When substitutional chlorine on the tellurium site neighboring substitutional chlorine on the tellurium site in zinc telluride is calculated with HSE (remark: the host may rearrange around Cl_Te–Cl_Te(0)), the metastable (+/0) charge transition level above the VBM is 0.95 eV and the metastable (+/0) charge transition level below the CBM is 1.29 eV. When silicon on the zinc site in stannite Cu2ZnSiTe4 [I-42m, tetragonal] (growth conditions most conducive to defect formation) is calculated with r²SCAN+rVV10 with HSE06 band edges, the E_form (EF at midgap) is 1.49 eV. When the (0001) surface of HfRh4Al3 [R-3m, rhombohedral] (a half layer of Rh termination above Al, Rh and Hf) is calculated with r²SCAN, the WF is 4.70 eV. We ran r²SCAN with HSE06 band edges on lithium on the magnesium site in LiMg2RuH7 [P63/mmc, hexagonal] (chemical potential limit: equilibrium with host decomposition phases) and found that its E_form at the VBM (q = +3) is -4.89 eV, its E_form at the VBM (q = +1) is -1.32 eV and its E_form at the VBM (q = -1) is 3.59 eV. When substitutional iodine on the tellurium site in mercury(II) telluride [P3221, trigonal] is calculated with HSE, the (+/0) charge transition level above the VBM is 0.95 eV and the (+/0) charge transition level below the CBM is 0.00 eV. We ran r²SCAN+rVV10 with HSE06 band edges on substitutional lithium on the cadmium site in Cd3BeSe4 [P-43m, cubic] (growth conditions most conducive to defect formation) (remark: further charges may be stable) and found that its E_form (EF at midgap) is 0.14 eV. We ran r²SCAN on the (10-10) surface of BaSr2O3 [P-3m1, trigonal] (a half layer of BaO termination above SrO, from the bulk band edges) and found that its ionization potential is 3.78 eV. We ran r²SCAN on the (100) surface of TiFeRhGa [F-43m] (ending in TiGa over FeRh and, on the other side, ending in FeRh over TiGa) and found that its average surface energy is 2.38 J/m² and its average isotropic surface stress (positive = tensile) is 3.3 N/m. When the (01-12) surface of ordered Ba0.5Sr0.5GaSi [P-3m1, trigonal] (Ga termination above Si) is calculated with r²SCAN, the change in distance of the outermost Ga atoms from the slab midplane on relaxation is -0.09 angstrom. When the (010) surface of K3Co2F7 [C2, monoclinic] (K3Co2F7 termination above K3Co2F7) is calculated with r²SCAN+U, the change in distance of the outermost K atoms from the slab midplane on relaxation is -0.19 angstrom and the change in distance of the outermost Co atoms from the slab midplane on relaxation is -0.03 angstrom. We ran r²SCAN on Ga2V3O8 [Cmce] and found that its Ga–O nearest-neighbor distance is 1.83 angstrom and its V–O nearest-neighbor distance is 1.93 angstrom. We ran r²SCAN on Hf migration by the interstitial mechanism in ZnS (zinc-blende, charge +4) (remark: In r2SCAN a form with the displaced host atom further from the guest, or the host further rearranged, lies up to 0.3 eV below the lowest compact form; this method missed its lab check) and found that its migration energy Em for 3D transport is 0.89 eV. We ran r²SCAN+U on a random alloy of Ca0.875Y0.125VO3 [Pnma, orthorhombic] and found that its mean abs. μ_spin in V spheres is 0.85 μB. When the (100) surface of LaNiBi [F-43m, cubic] (a half layer of Ni termination above LaBi, from the bulk band edges) is calculated with r²SCAN, the ionization potential is 3.63 eV. We ran r²SCAN on substitutional magnesium on the silicon site neighboring substitutional gallium on the silicon site in alpha-quartz silicon(IV) oxide [P3221, trigonal] (remark: Ga_Si–Mg_Si(-3) may not be converged) and found that its (2-/3-) charge transition level above the VBM is 4.06 eV. When an antimony monovacancy in CaZn2Sb2 [P-3m1, trigonal] is calculated with HSE (remark: further charges may be stable), the (+/-) charge transition level above the VBM is 0.31 eV, the (+/-) charge transition level below the CBM is 0.20 eV, the (-/2-) charge transition level above the VBM is 0.37 eV and the (-/2-) charge transition level below the CBM is 0.13 eV. We ran r²SCAN with HSE06 band edges on C on N's site in InAlN2 [Pmc21] (site 2a at 0 0.19 0.59) and found that its ZPL of the conduction-band-to-defect transition (initial charge state 0) is 1.29 eV, its dFC (electron capture, initial charge state 0) is 0.45 eV, its average phonon energy for electron capture in charge state 0 is 59 meV, its lower bound on the Huang–Rhys factor S for electron capture in charge state 0 is 7.6, its classical barrier height Eb for radiationless electron capture at defect charge 0 is 0.39 eV and its peak photon energy emitted if electron capture by the 0 charge state is radiative is 0.84 eV. When the (0001) surface of IrGe4 [P3121, trigonal] (a half layer of Ge termination above Ge) is calculated with r²SCAN, the surface energy per unit area is 1.26 J/m². We ran r²SCAN+rVV10 with HSE06 band edges on selenium on the thallium site in Tl2GeSe3 [P-1, triclinic] (2i Wyckoff site with reduced coordinates (0.11, 0.44, 0.33)) and found that its (+/-) charge transition level above the VBM is 0.65 eV and its (+/-) charge transition level below the CBM is 0.94 eV. When a copper monovacancy in CuAlTeSe [Cc, monoclinic] (growth conditions most conducive to defect formation) is calculated with r²SCAN with HSE06 band edges, the E_form (EF at midgap) is -0.27 eV. When the (001) surface of SrSi(AsO4)2 [C2/m, monoclinic] (a half layer of Sr termination above O, from the bulk band edges) is calculated with HSE, the ionization potential is 5.70 eV. We ran r²SCAN with HSE06 band edges on substitutional zirconium on the lanthanum site in Ca2LaNbO6 [Pc, monoclinic] (growth conditions most conducive to defect formation) (remark: further charges may be stable) and found that its E_form at the VBM (q = +1) is -2.58 eV, its E_form at the VBM (q = 0) is 1.57 eV and its E_form at the VBM (q = -1) is 6.68 eV. When the (001) surface of TlAlI4 [P21/c, monoclinic] (I termination above I and TlAl, from the bulk band edges) is calculated with r²SCAN+rVV10, the ionization potential is 6.77 eV. We ran r²SCAN on a dilute B solute on Si's site in Ti4Ge3Si [P21/m] (remark: with a chemical potential of -0.27 eV for the replaced atom) and found that its ΔH_sol (elemental solute reference) is 0.41 eV.